Simulation summary

P63/mmc TaS2(0001) on Cmcm ZrSi(001) by r2SCAN+rVV10 => work of separation per unit area 1.66 J/m^2, shortest distance across the interface 2.36 Å, interfacial contact potential 2.48 eV
ErSi on Si(110), with Ge segregation by DFT (r2SCAN) => γ_int 0.93 J/m^2
InSb(110)/MgB7(011) interface by r2SCAN+rVV10 => work of separation per unit area 1.45 J/m^2, shortest distance across the interface 2.28 Å, dipole-induced potential shift at the interface -0.82 eV
Si0.75Ge0.25/Si(001) heterojunction with B on an interfacial Ge or Si site, 1.69×10¹⁴ per cm² by DFT (r2SCAN) (remark: the alloy is an ordered stand-in) => total energy with the impurity replacing Si in the interior of Si minus that with it at the main interface site 0.09 eV, energy for Si-site substitution in the sixth atomic plane of Si with respect to the main interfacial site 0.08 eV, energy change on moving the impurity from the main interface site to a substitutional site in the third atomic layer of Si 0.04 eV, relative energy (Si site in the 2nd Si atomic layer vs. main interface site) 0.03 eV, substitutional impurity energy in the first atomic plane of silicon, referenced to the principal interfacial site 0.03 eV, solute energy relative to the main interface site (substituted for Si, second atomic layer on the Si0.75Ge0.25 side) 0.00 eV
PtGe(011)/Pb3O4(110) interface by r2SCAN+rVV10 (remark: this method failed a lab check: work of separation) => work of separation per unit area 1.21 J/m^2
BaTiO3/SrSnxTi1−xO3 (x = 0.5), (001) orientation, at the in-plane lattice constant of SrSn0.5Ti0.5O3 by a dielectric-dependent hybrid+SOC => valence-band offset (BaTiO3 minus SrSn0.5Ti0.5O3) 0.607 eV, computed energy gap of BaTiO3 3.199 eV, computed energy gap of SrSn0.5Ti0.5O3 5.251 eV
V(110)/YF3(010) (β-YF3 type) by r2SCAN+rVV10 with HSE06 band edges => electron Schottky barrier 3.29 eV
P21/m TaSe3(001) on P-6m2 MoP(10-10) by r2SCAN+rVV10 => work of separation per unit area 0.47 J/m^2, shortest distance across the interface 2.36 Å, interfacial contact potential 0.17 eV
Sr3SiO(100) contacted by NbTe2(20-1) by r2SCAN+rVV10 with HSE06 band edges (remark: this method failed a lab check: a barrier's change between two metals on one substrate) => electron Schottky barrier 0.81 eV, hole Schottky barrier -0.12 eV
amorphous ZrO2 covered by HfRu by r2SCAN with HSE06 band edges (remark: a learned potential made the glass; doubtful) => hole Schottky barrier 4.038 eV
BaAg5(0001)/B(10-11) interface by r2SCAN+rVV10 => shortest distance across the interface 2.28 Å
C49-TiSi2 on Si(001), with B segregation by DFT (r2SCAN) => γ_int 1.47 J/m^2
P63/mmc Ru(10-10) on Pnnm RuP2(101) by r2SCAN+rVV10 with HSE06 band edges (remark: this method failed a lab check: a barrier's change between two metals on one substrate) => electron Schottky barrier 0.29 eV, hole Schottky barrier 0.76 eV
amorphous HfSiO4 covered by crystalline Mo3Re, with 2 O/nm² at the interface by DFT (r2SCAN) (remark: a learned potential made the glass; this method failed its lab check) => EWF 4.347 eV
CuGaSe2(110)/AlAs(110) interface by r2SCAN+rVV10 => work of separation per unit interface area 1.51 J/m^2, minimum film–substrate interatomic distance 2.35 Å, dipole-induced energy shift at the interface 0.06 eV
tetragonal YSi2(101)/MgTe2O5(010) interface by r2SCAN+rVV10 (remark: this method failed a lab check: work of separation) => work of separation per unit area 2.16 J/m^2
Lu3Si5 on Ge(001) by r2SCAN with HSE06 band edges => electron Schottky barrier 0.19 eV, hole Schottky barrier 0.46 eV
GdGaO3(001) contacted by RuO2(100) by r2SCAN+rVV10 with HSE06 band edges (remark: this method failed a lab check: a barrier's change between two metals on one substrate; 4f levels left out) => electron Schottky barrier 3.15 eV, hole Schottky barrier 2.67 eV
Cr(110) on BaO-ended BaTiO3(001) (cubic perovskite structure) by r2SCAN+rVV10 with HSE06 band edges (remark: the interface didn't stay intact) => electron Schottky barrier 0.50 eV
P-6m2 MoC(10-10) on F-43m ZnSe(100) by r2SCAN+rVV10 (remark: this method failed a lab check: work of separation) => work of separation per unit area 1.14 J/m^2
InP1−xSbx (x = 0.125)/InxAl1−xAs (x = 0.8125), (001) orientation, at the in-plane lattice constant of InP0.75Sb0.25 by HSE06+SOC => conduction-band offset (In0.8125Al0.1875As minus InP0.875Sb0.125) -0.124 eV, valence-band offset (InP0.875Sb0.125 minus In0.8125Al0.1875As) -0.020 eV, computed energy gap of InP0.875Sb0.125 0.800 eV, computed energy gap of In0.8125Al0.1875As 0.657 eV
AlxGa1−xAs (x = 0.4375)/In0.1875Al0.8125As0.9375P0.0625, (001) orientation, at the in-plane lattice constant of GaAs by HSE06+SOC => conduction-band offset (In0.1875Al0.8125As0.9375P0.0625 minus Al0.4375Ga0.5625As) -0.223 eV, valence-band offset (Al0.4375Ga0.5625As minus In0.1875Al0.8125As0.9375P0.0625) 0.182 eV, computed energy gap of Al0.4375Ga0.5625As 1.916 eV, computed energy gap of In0.1875Al0.8125As0.9375P0.0625 1.875 eV
β-AlInxGa1−xO3 (x = 0.5)/β-Al0.25In0.25Ga1.5O3, (−201) orientation, at the in-plane lattice constant of β-AlIn0.5Ga0.5O3 by a dielectric-dependent hybrid+SOC => conduction-band offset (β-Al0.25In0.25Ga1.5O3 minus β-AlIn0.5Ga0.5O3) -0.262 eV, computed energy gap of β-AlIn0.5Ga0.5O3 5.141 eV, computed energy gap of β-Al0.25In0.25Ga1.5O3 4.935 eV
Pm-3m SrTiO3(110) on R-3m SrUO4(11-20) by r2SCAN+rVV10 => work of separation per unit area 1.43 J/m^2, shortest distance across the interface 1.98 Å